Simulation summary

Task: estimate the r2SCAN result for hexagonal Sc4AuC2Bi [P-6m2, hexagonal].
Answer: mean atoms-in-molecules (AIM) basin volume for Sc 10.7 Å^3, mean atoms-in-molecules (AIM) basin volume for Au 28.6 Å^3, mean atoms-in-molecules (AIM) basin volume for C 18.6 Å^3 and mean atoms-in-molecules (AIM) basin volume for Bi 34.0 Å^3

Q: What does r2SCAN give for rhombohedral LiTl2SbO6 [R3, rhombohedral]?
A: The mean atoms-in-molecules (AIM) basin volume for Li is 3.3 Å^3, the mean atoms-in-molecules (AIM) basin volume for Tl is 16.1 Å^3, the mean atoms-in-molecules (AIM) basin volume for Sb is 9.0 Å^3 and the mean atoms-in-molecules (AIM) basin volume for O is 13.4 Å^3.

Q: What does r2SCAN give for orthorhombic GdNiSn [Pnma, orthorhombic]?
A: The mean atoms-in-molecules (AIM) basin volume for Gd is 18.3 Å^3, the mean atoms-in-molecules (AIM) basin volume for Ni is 18.3 Å^3 and the mean atoms-in-molecules (AIM) basin volume for Sn is 25.4 Å^3.

Q: What does r2SCAN+U give for trigonal RbCeNiF6 [P-31c, trigonal]?
A: The mean atoms-in-molecules (AIM) basin volume for Rb is 27.6 Å^3, the mean atoms-in-molecules (AIM) basin volume for Ce is 19.1 Å^3, the mean atoms-in-molecules (AIM) basin volume for Ni is 8.9 Å^3 and the mean atoms-in-molecules (AIM) basin volume for F is 17.3 Å^3.

Q: What does r2SCAN give for trigonal Ba2SrIn2 [P-3m1, trigonal]?
A: The mean atoms-in-molecules (AIM) basin volume for Ba is 38.0 Å^3, the mean atoms-in-molecules (AIM) basin volume for Sr is 26.5 Å^3 and the mean atoms-in-molecules (AIM) basin volume for In is 56.5 Å^3.

Q: What does r2SCAN give for monoclinic Sr3Zn2Ge4 [C2/m, monoclinic]?
A: The mean atoms-in-molecules (AIM) basin volume for Sr is 20.2 Å^3, the mean atoms-in-molecules (AIM) basin volume for Zn is 20.8 Å^3 and the mean atoms-in-molecules (AIM) basin volume for Ge is 29.7 Å^3.

Q: What does r2SCAN+rVV10 give for monoclinic Y2Se2S [C2/m, monoclinic]?
A: The mean atoms-in-molecules (AIM) basin volume for Y is 15.1 Å^3, the mean atoms-in-molecules (AIM) basin volume for Se is 36.5 Å^3 and the mean atoms-in-molecules (AIM) basin volume for S is 36.7 Å^3.

Q: What does r2SCAN give for monoclinic CoInSn3 [C2/m, monoclinic]?
A: The mean atoms-in-molecules (AIM) basin volume for Co is 15.1 Å^3, the mean atoms-in-molecules (AIM) basin volume for In is 22.3 Å^3 and the mean atoms-in-molecules (AIM) basin volume for Sn is 24.7 Å^3.

Task: estimate the r2SCAN+U result for CaNbWO6 [Pc].
Answer: mean atoms-in-molecules (AIM) basin volume for Ca 11.3 Å^3, mean atoms-in-molecules (AIM) basin volume for Nb 9.4 Å^3, mean atoms-in-molecules (AIM) basin volume for W 9.9 Å^3 and mean atoms-in-molecules (AIM) basin volume for O 13.8 Å^3

Q: What does r2SCAN+rVV10 give for monoclinic NaAgSnSe3 [P21/m, monoclinic]?
A: The mean atoms-in-molecules (AIM) basin volume for Na is 9.5 Å^3, the mean atoms-in-molecules (AIM) basin volume for Ag is 21.7 Å^3, the mean atoms-in-molecules (AIM) basin volume for Sn is 17.4 Å^3 and the mean atoms-in-molecules (AIM) basin volume for Se is 33.6 Å^3.

Q: What does r2SCAN+rVV10 give for monoclinic Mg4SnSe6 [Cc, monoclinic]?
A: The mean atoms-in-molecules (AIM) basin volume for Mg is 7.1 Å^3, the mean atoms-in-molecules (AIM) basin volume for Sn is 20.0 Å^3 and the mean atoms-in-molecules (AIM) basin volume for Se is 40.7 Å^3.

Q: What does r2SCAN give for orthorhombic Ni3AuN [Pmmm, orthorhombic]?
A: The mean atoms-in-molecules (AIM) basin volume for Ni is 10.0 Å^3, the mean atoms-in-molecules (AIM) basin volume for Au is 18.3 Å^3 and the mean atoms-in-molecules (AIM) basin volume for N is 7.7 Å^3.